Simulation summary

| Compound | Space group | Case | Functional | Remark | Specific surface energy [J/m^2] |
|---|---|---|---|---|---|
| MoCo2 | P63/mmc | (10-10) surface, 12.0 Å film | EAM (force field) | - | 2.21 |
| monoclinic Cu3Ag4 | C2/m, #12 | (001)-oriented surface, 7.5 Å film | r²SCAN+D4 | - | 1.31 |
| rhombohedral InMg2N | R-3m, #166 | (11-20)-oriented surface, 6.4 Å film | PET-OMat-S (machine-learned potential) | - | 1.05 |
| monoclinic Sn2Zn2Sr | P2_1/m, #11 | (010)-oriented surface, 9.0 Å film | DFT-PBEsol | - | 0.69 |
| trigonal Ir2CaO6 | P-31m, #162 | (10-11)-oriented surface, 6.6 Å film | r²SCAN+D3(BJ)-ATM | doubtful: the cells may be in different spin or electronic states, so their differences needn't come from the stated change | 1.08 |
| tetragonal Fe4MnHf5 | P4/mmm, #123 | (110)-oriented surface, 8.8 Å film | MACE-MPA-0 (machine-learned potential) | - | 1.99 |
| MgCdSeTe | Cc | (010) surface, 17.6 Å film | optB86b-vdW | doubtful: it includes the strain energy of another functional's geometry | 0.44 |
| Na2Cu2ZrS4 | C2/m | (010) surface, 7.4 Å film | PBEsol+U | doubtful: it includes the strain energy of another functional's geometry | 0.68 |